{"formula": "monoclinic Ba3V4O13", "sg": "C2/c", "xc": "PBE+D3", "optical dielectric constant": 3.51}
{"formula": "rocksalt RbCl", "sg": "Fm-3m", "xc": "r2SCAN+rVV10", "optical dielectric constant": 2.29, "experimental value": "electronic permittivity 2.18 (298 K)"}
{"formula": "tetragonal BaLa2ZnO5", "sg": "I4/mcm", "xc": "PBE", "optical dielectric constant": 4.80}
{"formula": "BaSi2O5", "sg": "Pnma", "xc": "PBE0", "optical dielectric constant": 2.54}